Simulation summary

Compound	System	Functional	Result
triply charged cation [Bi(NH₃)₂(H₂O)₆]³⁺ in water	dodecahedral ligand environment, total spin 0	B3LYP-D4/C-PCM with no outer waters	O–H bond length for the most positively charged H 0.972 angstrom; zero-point energy correction 576.8 kJ/mol; CN(Bi) 8
aqueous [Au(NH3)2(H2O)2]³⁺	square planar, singlet	B3LYP-D4/C-PCM with no outer waters	O–H bond length for the most positively charged H 0.979 angstrom; zero-point energy correction 346.4 kJ/mol; CN(Au) 4
[Zn(C₂H₃O₂)(OH)(H₂O)₃] species in an aqueous medium	trigonal bipyramidal, singlet, ligand bound by 1 carboxyl O; ligand, in any protonation state: acetate	B3LYP-D4/C-PCM with no outer waters	O–H bond length for the most positively charged H 0.971 angstrom; zero-point energy correction 356.1 kJ/mol; CN(Zn) 5
[MgF(H₂O)₅]+ in aqueous media	S = 0 state in an octahedral environment	B3LYP-D4/C-PCM with no outer waters	O–H bond length for the most positively charged H 0.970 angstrom; zero-point energy correction 321.0 kJ/mol; CN(Mg) 6
[SbCl(OH)₅]- in aqueous media	S = 0 state in an octahedral environment	B3LYP-D4/C-PCM with no outer waters	O–H bond length for the most positively charged H 0.971 angstrom; zero-point energy correction 174.2 kJ/mol; CN(Sb) 6
[Ni(C₂H₄NO₂)(OH)(H₂O)₃] species in an aqueous medium	octahedral, triplet, ligand bound by 1 amine N and 1 carboxyl O; ligand, in any protonation state: glycinate	B3LYP-D4/C-PCM with no outer waters	O–H bond length for the most positively charged H 0.971 angstrom; zero-point energy correction 409.6 kJ/mol; CN(Ni) 6
[Zn(HO₂)(OH)(H₂O)₃] species in an aqueous medium	distorted trigonal bipyramidal, singlet, ligand bound by 1 O, protonated at O; ligand, in any protonation state: peroxide	B3LYP-D4/C-PCM with no outer waters	O–H bond length for the most positively charged H 0.972 angstrom; zero-point energy correction 266.0 kJ/mol; CN(Zn) 5
[Al(C₄H₃O₆)(H₂O)₃] species in an aqueous medium	octahedral, singlet, ligand bound by 1 alcohol O and 2 carboxyl O, protonated at alcohol O; ligand, in any protonation state: L-tartrate	B3LYP-D4/C-PCM with no outer waters	O–H bond length for the most positively charged H 0.972 angstrom; zero-point energy correction 413.4 kJ/mol; CN(Al) 6
aqueous [Fe(CH3N5)2(OH)2(H2O)2]⁺	distorted octahedral, sextet, ligand bound by 2 ring N, protonated at ring N ×2; ligand, in any protonation state: 5-aminotetrazolate	B3LYP-D4/C-PCM with no outer waters	O–H bond length for the most positively charged H 0.972 angstrom; zero-point energy correction 541.7 kJ/mol; CN(Fe) 6
[Zn(C₆H₄O₂)(OH)(H₂O)]- in aqueous media	distorted tetrahedral, singlet, ligand bound by 2 phenolic O; ligand, in any protonation state: catecholate	B3LYP-D4/C-PCM with no outer waters	O–H bond length for the most positively charged H 0.972 angstrom; zero-point energy correction 320.4 kJ/mol; CN(Zn) 4
aqueous [In(C5H7O2)(OH)(H2O)3]⁺	octahedral, singlet, ligand bound by 2 carbonyl O; ligand, in any protonation state: acetylacetonate	B3LYP-D4/C-PCM with no outer waters	O–H bond length for the most positively charged H 0.973 angstrom; zero-point energy correction 516.6 kJ/mol; CN(In) 6
[In(C₁₀H₁₂N₂O₈)(H₂O)₂]- in aqueous media	dodecahedral, singlet, ligand bound by 2 amine N and 4 carboxyl O; ligand, in any protonation state: ethylenediaminetetraacetate	B3LYP-D4/C-PCM with no outer waters	O–H bond length for the most positively charged H 0.971 angstrom; zero-point energy correction 752.8 kJ/mol; CN(In) 8
triply charged cation [Ga(C₃H₃NS)(H₂O)₅]³⁺ in water	octahedral, singlet, ligand bound by 1 ring N; ligand, in any protonation state: thiazole	B3LYP-D4/C-PCM with no outer waters	O–H bond length for the most positively charged H 0.974 angstrom; zero-point energy correction 483.6 kJ/mol; CN(Ga) 6
aqueous [Zn(C3H4N2)(H2O)5]²⁺	octahedral, singlet, ligand bound by 1 ring N, protonated at ring N; ligand, in any protonation state: imidazole	B3LYP-D4/C-PCM with no outer waters	O–H bond length for the most positively charged H 0.971 angstrom; zero-point energy correction 513.7 kJ/mol; CN(Zn) 6
[WO₃(C₂H₄NO₂)(OH)]2- (solvent: water)	distorted octahedral, singlet, ligand bound by 1 amine N and 1 carboxyl O; ligand, in any protonation state: glycinate	B3LYP-D4/C-PCM with no outer waters	O–H bond length for the most positively charged H 0.967 angstrom; zero-point energy correction 240.7 kJ/mol; CN(W) 6
H₂SO₄ molecule in water	singlet, protonated at sulfuryl O ×2; ligand, in any protonation state: sulfate	B3LYP-D4/C-PCM with no outer waters	O–H bond length for the most positively charged H 0.980 angstrom; zero-point energy correction 99.7 kJ/mol